Calculated properties

Sb6O13 (space group Imm2) by r2SCAN shifted to the HSE06 gap => RI (long-wavelength limit) 1.98, high-frequency dielectric constant 3.91, index of refraction at 589 nm 2.03, long-wavelength Δn 0.079, refractive-index anisotropy at 589 nm 0.087, V-number 27
C$_{13}$H$_{16}$O$_4$S (space group P2$_1$, #4) by r2SCAN+rVV10 shifted to the HSE06 gap => RI (long-wavelength limit) 1.71, high-frequency dielectric constant 2.92, index of refraction at 589 nm 1.75, long-wavelength Δn 0.154, refractive-index anisotropy at 589 nm 0.176, V-number 27